First-principles data

With RPBE, we obtain for fcc Au Σ5 (210)[001] symmetric tilt grain boundary (remark: not checked against measurements) a work of separation of 0.92 J/m². Calculations on the bcc Mo(110) / 7.2 F atoms per nm² / hcp Ru(0001) junction (listed from the bottom up, matched at 14:15 surface cells, strained by up to 1.4%, each crystal's close-packed rows turned from the last one's by 11°) with GGA-PBEsol (remark: the same calculation in r2SCAN missed its lab check; an idealized interface; the parted faces rebuild) yield a work of separation (at the weakest cut) of 2.61 J/m². With RPBE, we obtain for the (011) twin in C54 TiSi2 (with a the shortest axis and c the longest) (remark: not checked against measurements) a work of separation of 3.20 J/m². Calculations on an asymmetric Σ5 (670)/(9-20) [001] tilt boundary in fcc copper with GGA-PBEsol (remark: not checked against measurements) yield a work of separation of 2.90 J/m². With r²SCAN, we obtain for the Σ11 (113)[1-10] symmetric tilt grain boundary in bcc W (remark: not checked against measurements) a work of separation of 5.39 J/m². Calculations on the Σ7 (21-30)[0001] symmetric tilt grain boundary in hcp Ti with RPBE (remark: not checked against measurements; a lower structure may exist; the work of separation may be too high; may not be converged; may depend on the cell's size; the boundary is a wide layer) yield a work of separation of 3.18 J/m². With GGA-PBEsol, we obtain for the Σ7 (21-30)[0001] symmetric tilt grain boundary in hcp Hf (remark: not checked against measurements; the work of separation may be too high; may not be converged; may depend on the cell's size) a work of separation of 3.57 J/m². Calculations on the rock-salt TiN Σ3 (77-5)/(-1 -1 11)[1-10] asymmetric tilt grain boundary with GGA-PBEsol (remark: not checked against measurements) yield a work of separation of 2.70 J/m². Calculations on the Σ7 (321)[-111] symmetric tilt grain boundary in diamond-cubic Ge with GGA-PBEsol (remark: not checked against measurements) yield a work of separation of 1.68 J/m². Calculations on the coincidence interface of RhAl(110) with O-terminated α-quartz SiO2(0001) (matched at 10:6 surface cells, rotated by 0°, SiO2 strained by 0.9% and -1.1%) with r2SCAN+rVV10 (remark: the same calculation in r2SCAN missed its lab check; an idealized interface; a lower structure may exist; the partner has distorted; the bare oxygen-rich face may have a lower form; its electronic or magnetic state is unsure) yield a work of separation (each face keeping its interfacial atoms) of 5.46 J/m². With RPBE, we obtain for the Σ17 (410)[001] symmetric tilt grain boundary in rock-salt TaC (remark: not checked against measurements) a work of separation of 1.57 J/m². With GGA-PBEsol, we obtain for the Σ9 (5 5 11)/(1 1 13)[1-10] asymmetric tilt grain boundary in fcc Rh (remark: not checked against measurements; may depend on the cell's size) a work of separation of 4.57 J/m².